According to r2SCAN+rVV10 shifted to the HSE06 gap, InRbTe2 [I4/mcm, no. 140] has a theoretical E_onset − E_g of 0.77 eV, an optical absorption edge at 10 μm⁻¹ (direct transitions only) of 2.88 eV, a direct optical absorption coefficient α at λ = 589 nm of 0.00 per μm and a η_max of an ideal 0.5 μm thick solar cell (direct transitions only) of 7.1 %.
At the r2SCAN+U level, MnMg2SbO6 [P2_1/m, no. 11] shows a Sb NQCC (absolute value) of 205 MHz and a position of the highest-frequency peak in the antimony NQR spectrum of 57.7 MHz.
At the DFT (r2SCAN) level, Co4Ti3Sc [P4/mmm, no. 123] shows a mean Bader charge on scandium atoms of 1.46 e, a mean Bader charge on titanium atoms of 1.30 e and a mean Bader charge on cobalt atoms of -1.34 e.
At the r2SCAN+U level, Mn4Ta2O9 [P-3c1] shows a stiffness coefficient c11 of 257 GPa, a stiffness coefficient c12 of 139 GPa, a stiffness coefficient c13 of 101 GPa, a stiffness coefficient c33 of 240 GPa, a stiffness coefficient c44 of 46.5 GPa and a stiffness coefficient c14 of 9.6 GPa.